Simulation summary

| compound | case | functional | remark | result |
|---|---|---|---|---|
| AlN(0001) with 0.75 ML NH2 + 0.25 ML NH3 on the surface Al atoms | reaction N-H* + HfCp(NMe2)3 → N-Hf(NMe2)3* + CpH (HfCp(NMe2)3 = (cyclopentadienyl)tris(dimethylamido)hafnium), 1.00 nm² periodic slab model | r2SCAN+rVV10 | the polar slab has an unscreened field | Bader charge of the reacting Hf atom at the transition state 2.39 e |
| dehydrated amorphous SiO2 with strained, exposed Si sites and 1.4 free OH/nm² | C atom (in C3H5O2; bonded to 2 H and 2 C) of reacted EtCOOH (split into C3H5O2 (on Si) and H (on O)), 0.69 nm⁻² coverage | PBEsol ΔSCF on r2SCAN+rVV10 geometries | not checked against measurements; one small patch, and a learned potential made the glass; the surface is metastable, as it has a lower form; other products may be lower | core-level C 1s binding-energy shift (relative to C bonded to 2 H and 2 C in gaseous EtCOOH) -0.01 eV |
| 4H-SiC(000-1), with one H on each top C atom | recoil ejection of CH from the surface, whole CH group kicked along the outward surface normal, 3 C–Si bonds to the surface, group's C atom 1.10 Å below the topmost atom, 0.98 nm² cell, 0 K | r2SCAN molecular dynamics | not checked against measurements | outward kinetic energy left to the CH once it has escaped (estimated after a recoil of 11.87 eV) 0.13 eV; outward kinetic energy left to the CH once it has escaped (estimated after a recoil of 15.04 eV) 3.85 eV |
| bare (111) face of iridium | HfCl4 adsorbed, 1.02 nm² periodic slab model | r2SCAN+rVV10 | - | molecular adsorption energy (negative if bound) -2.29 eV |
| gas-phase reaction Ge(nPr)4 → Ge(nPr)3 + nPr | - | ωB97M(2)//PBE0-D3(BJ) | - | bond dissociation enthalpy at 298 K 331.9 kJ/mol |
| wurtzite-phase Al0.67Sc0.33N(0001) layer between two aluminum (111) contacts held at the same potential | 8 cation planes thick, ordered alloy with zigzag chains of the rarer cation, fcc Al strained to fit the film, abrupt single-domain model, with 1/3 F added for each outermost cation at its top interface | TASK on r2SCAN+rVV10 geometries | not checked against measurements; an electrode reconstructed; such voltages were far off in lab checks, mostly with the wrong sign | built-in voltage (top electron barrier minus bottom, at zero displacement field) 0.36 V |
| CN on CH3C/Rh(111) at a precoverage of 5.0 CH3C/nm² | periodic surface cell of 1.01 square nanometres | rev-vdW-DF2 | this method missed its lab check on clean surfaces | formation energy (against CH4(g), NH3(g) and H2(g)) 2.04 eV; change in adsorption energy from the clean surface (positive if weaker) -0.17 eV |
| the gas-phase dissociative ionization e⁻ + PbCl4 → PbCl3⁺ + Cl + 2 e⁻ | - | CCSD(T)//ωB97X-D3(BJ) | not checked against measurements | thermochemical threshold energy at 0 K 11.78 eV |
| vacant O site near the boundary between non-crystalline Al2O3 and non-crystalline InGaZnO4 | 1.4 Å into the amorphous Al2O3 from interface 2, total charge +2, reaction: H in the O vacancy + H on a nearby anion → the vacancy + H2 | HISS | one path at one site in one model; the start differs between HSE06 and r2SCAN; the end differs between HSE06 and r2SCAN; not checked against measurements | reaction energy (final less initial state) 0.98 eV |
| bare Si(001)-2×1 | band of the rock of SiH3 bonded to Si (2 modes per cell) at the reacting site after the step Si2H6(g) → Si2H5* + H* (at neighbouring atoms of two dimers in one row (bare Si and bare Ge)), slab model with a cell area of 2.4 nm² | GGA-PBEsol | the product may have lower forms | harmonic wavenumber (intensity-weighted mean) 460 cm-1 |
| amorphous InGaZnO4 quenched at 270 K/ps | O atom (bonded to 1 In and 2 Ga; 2.63 Å from the defect) at an O vacancy holding one H (charge +1; as H on metal; the missing O was bonded to 2 In and 2 Ga; nearest metals Ga at 1.9 Å, In at 2.2 Å, Ga at 2.6 Å, In at 2.8 Å and In at 3.5 Å) | LAK on r2SCAN geometries | such values missed their lab check; a learned potential made the glass | quadrupole coupling C_Q of ¹⁷O 4.42 MHz |
| amorphous indium gallium zinc oxide with an atomic ratio of In:Ga:Zn = 2:1:1 | In atom (neighbours O at 2.11, 2.13, 2.15, 2.20 and 2.34 Å; nearest metal Ga at 2.96 Å; 2.34 Å from the defect) at an O vacancy (charge +1; the missing O was bonded to 4 In; nearest metals In at 1.9 Å, In at 2.3 Å, In at 2.5 Å, In at 2.7 Å and In at 3.6 Å) | HSE06 on r2SCAN geometries | a learned potential made the glass; this form is never the stable one in HSE06 | net s spin on the atom (in its PAW sphere) 0.013 electrons; net p spin on the atom (in its PAW sphere) 0.014 electrons; net d spin on the atom (in its PAW sphere) 0.006 electrons |
| β-silicon nitride | H_{i}-Al_{Si} associate, charge 0, C1 symmetry, local vibrational mode: the 2nd highest of 5, a bend or wag of H across its bond to N | r²SCAN | - | harmonic wavenumber 1388 cm-1; harmonic wavenumber (¹⁵N in place of ¹⁴N at an N 1.06 Å from the defect's H) 1385 cm-1 |
| H2(ads) → 2 H(ads) on Mo(110) with 10.7 preadsorbed H atoms per nm² | periodic surface cell of 1.12 square nanometres | optB88-vdW//rev-vdW-DF2 | the same calculation in rev-vdW-DF2 missed its lab check on clean surfaces' barriers; it may split as it lands | activation barrier from the adsorbed reactant 0.01 eV |
| P42/nmc-phase HfO2 whose cation sites are 6.25% Pr and whose O sites are 1.56% vacant, the vacancies compensating the dopant | cell and ions relaxed to zero stress, single Hf30Pr2O63 SQS cell | HSE | not checked against measurements; the tetragonal cell is distorted, and is tetragonal only on average | shortest edge of the pseudocubic cell 5.103 Å; middle edge of the pseudocubic cell 5.117 Å; longest edge of the pseudocubic cell 5.220 Å |
| isolated neutral Ru–Sn atom pair | collision treated classically, repulsive wall only, lowest state found, as a function of relative translational energy | scalar-relativistic MP2 | not checked against measurements; far from CCSD(T), as second order isn't enough | momentum-transfer cross section (at 100 eV) 5.24 Å² |